First-principles data

Ba2Zn4Ge3Si (P-4m2) was studied in r2SCAN meta-GGA, where its interband ε2 (3 eV) equals 20 and its interband ε2 (5 eV) equals 7.2.

CaNiPaS4 (P2_1/m) was studied in r2SCAN meta-GGA, where its mean Bader charge (Ca) equals 1.55 e, its mean Bader charge (Ni) equals 0.38 e, its mean Bader charge (Pa) equals 2.24 e and its mean Bader charge (S) equals -1.04 e.

Within r2SCAN meta-GGA, Y3InO (I4/mmm) is found to have an interband ε2 (0.5 eV) of 35, an interband ε2 (0.75 eV) of 34, an interband ε2 (1 eV) of 28, an interband ε2 (1.25 eV) of 25, an interband ε2 (1.5 eV) of 23 and an interband ε2 (2 eV) of 14.

Ti5FeCo4 (P4/mmm) was studied in r2SCAN meta-GGA, where its electrons per atom (filled shells, Ti 3d) equals 2.9, its band centre from the Fermi level (filled shells, Ti 3d) equals -2.33 eV, its electrons per atom (filled shells, Fe 3d) equals 6.9, its band centre from the Fermi level (filled shells, Fe 3d) equals -2.00 eV, its electrons per atom (filled shells, Co 3d) equals 7.8 and its band centre from the Fermi level (filled shells, Co 3d) equals -2.64 eV.